{"compound": "In6AsSb5", "space_group": "C2", "method": "r²SCAN", "lattice constant a [Å]": 6.485, "lattice constant b [Å]": 19.43, "lattice constant c [Å]": 6.484}
{"compound": "Zr4NiP", "space_group": "P4/mcc", "method": "r²SCAN", "lattice constant a [Å]": 6.450, "lattice constant c [Å]": 5.350}
{"compound": "Mg2NiCu", "space_group": "Fm-3m", "method": "r²SCAN", "lattice constant a [Å]": 6.128, "density [g/cm³]": 4.932, "mean distance to the nearest neighbour [Å]": 2.653, "shortest distance between two atoms [Å]": 2.653}
{"compound": "Mg3MnO4", "space_group": "Pmmm", "system": "N_O (site 1 of 3), 1-in-16 replacement", "method": "r²SCAN", "lattice constant a [Å]": 2.995, "lattice constant b [Å]": 4.298, "lattice constant c [Å]": 5.999, "mean distance from the doped site to its 6 nearest neighbours [Å]": 2.080, "change in volume per atom [%]": -0.097}